First-principles data

Compound; Space group; System; Theory; Remark; Result; expt.
As₂C₃Zr₅; R-3m; -; r2SCAN meta-GGA; -; average volume per atom 15.8 Å³ per atom; -
Ge₆LaRh₄; I-42m; -; r2SCAN meta-GGA; -; magnetic moment 0.00 Bohr magnetons per atom; -
AlFe₃Si₂; P4/mmm; Sᵢ; r2SCAN meta-GGA; -; "S binding energy (one added atom) -4.55 eV; relaxation volume of one S interstitial 21.7 Å³; ΔM_tot of the cell on adding one S atom 0.00 μB"; -
matlockite-type BiBrO; -; -; r2SCAN meta-GGA; -; magnetic moment 0.00 Bohr magnetons per atom; -
S₄SiSr₂; P2₁/m; -; r²SCAN+rVV10; -; average volume per atom 24.1 Å³ per atom; -
LaMg₂Ni₉; R-3m; -; r2SCAN meta-GGA; -; magnetic moment 0.27 Bohr magnetons per atom; -
Al₃InSb₄; P-43m; Be_{Al}; the study of a defect (r²SCAN+rVV10, against HSE06's band edges); -; formation energy of the defect with the Fermi level at mid-gap, under growth conditions that favour it 0.04 eV; -
MnMoO₄(100) surface; P-1; -; r²SCAN+U; -; specific surface energy 0.26 J/m²; -
Ga₂Mg₂SSe₄; P-3m1; -; HSE06+D3; -; "calculated Eg (direct) 1.77 eV; calculated band gap with SOC 1.63 eV; ρ_calc 4.57 g/cm³; E_compound − E_competing phases 22 meV per atom"; -
BiS₆Sc₃(001) surface; C2/c; against: Si; band alignment in G0W0 (on r²SCAN's bands); -; "ionization energy (G0W0) 6.31 eV; E_vac − E_CBM (G_0W_0) 3.42 eV; CBO vs Si (G0W0, most stable face) 1.20 eV; energy barrier for hole injection from silicon at the most stable face in one-shot GW 0.38 eV; quasiparticle barrier height min(Φe, Φh) from Si at the G_0W_0 level 0.38 eV"; -
Ge₄NaNi₆; P-6m2; -; r2SCAN meta-GGA; -; mean E_vac for a set of vacancies 1.01 eV; -
AlCeNi(20-21) surface; P-62m; no spin; r2SCAN meta-GGA; -; specific surface energy 1.47 J/m²; -
Ag2HgSiSe3S; Cm; -; HSE06 with spin-orbit coupling; -; calculated E_gap 1.08 eV; -
Li₂MnN₂; Ibam; -; r²SCANh; -; "site magnetic moment (max.) 1.93 μB; Js 0.00 T"; -
Pt3SnBi5; P31m; -; DFT (PBEsol); -; ΔHf -0.26 eV atom⁻¹; -
LiAgMgI4; I-4; (001) surface; r2SCAN meta-GGA; may be polar; specific surface energy 0.24 J/m²; -
RuRh2; Amm2; -; r2SCAN meta-GGA; -; "shear modulus μ 187 GPa; Young's modulus E 464 GPa"; -
AlInTe₃; Cc; -; r2SCAN meta-GGA; -; "shear modulus μ 15 GPa; Young's modulus E 36 GPa"; -
CCdN₂; R-3m; -; the study of doping limits (r²SCAN, against HSE06's band edges); -; "n-type doping limit below the CBM 1.03 eV; p-type pinning energy relative to the VBM 0.53 eV"; -
rock salt ClLi; Fm-3m; -; r2SCAN meta-GGA; -; "shear modulus μ 24 GPa; Young's modulus E 58 GPa"; shear modulus 20.04 GPa (rock salt, 300 K, Hill average of single-crystal constants, ultrasonic pulse), Young's modulus 47.97 GPa (NaCl structure, polycrystal, 298 K, Voigt-Reuss-Hill average of single-crystal constants, from single-crystal elastic constants)
O₄S₃Y₄; Amm2; -; HSE06 with spin-orbit coupling where it matters, at 300 K; -; density of states effective mass for electrons mde with the HSE06 hybrid functional 0.86 m_0; -
CoSn₂; I4/mcm; -; r2SCAN meta-GGA; -; "ρ_calc 9.04 g/cm³; E_compound − E_competing phases 112 meV per atom; atomization energy per atom 3.64 eV atom⁻¹; electronic density of states at the Fermi level N(EF) 0.29 per eV per atom"; -
Ce2SbTe; P4/mmm; -; r²SCAN+rVV10; -; average volume per atom 33.3 Å³ per atom; -
cristobalite-type NOP; I2₁2₁2₁; -; r2SCAN meta-GGA; -; "ρ_calc 2.73 g/cm³; E_compound − E_competing phases -57 meV per atom; atomization energy per atom 4.94 eV atom⁻¹"; -
chalcopyrite As₂GeMg(110) surface; -; -; r2SCAN meta-GGA; -; r2SCAN-calculated energy of nondissociative adsorption of CH₄ -0.14 eV; -
pyrochlore Gd₂O₇Ru₂; -; Liᵢ; r2SCAN meta-GGA; -; "relaxation volume of one Li interstitial 5.6 Å³; ΔM_tot of the cell on adding one Li atom 0.00 μB"; -
Ba₃NaO₆Ta; R-3c; -; HSE06 hybrid DFT; -; calculated E_gap 4.96 eV; -
Mg2ZrCu; P4/nmm; -; r2SCAN meta-GGA; -; calculated E_gap 0.00 eV; -
Ba3Te2O9; P63/mmc; -; an optimally tuned hybrid (PBE-based, with a spin-orbit correction); -; calculated difference between the minimum direct gap and the fundamental gap with the optimally tuned hybrid functional 0.00 eV; -
Ge₃La₃Ru; C2/m; -; r2SCAN meta-GGA; -; "ρ_calc 7.07 g/cm³; E_compound − E_competing phases 55 meV per atom; atomization energy per atom 5.08 eV atom⁻¹; electronic density of states at the Fermi level N(EF) 0.45 per eV per atom"; -
Ca₂CoGe₂O₇; P-42₁m; -; HSE06 hybrid DFT; -; average volume per atom 13.8 Å³ per atom; -
AlZr6N3; P21/m; -; r2SCAN meta-GGA; -; average volume per atom 16.2 Å³ per atom; -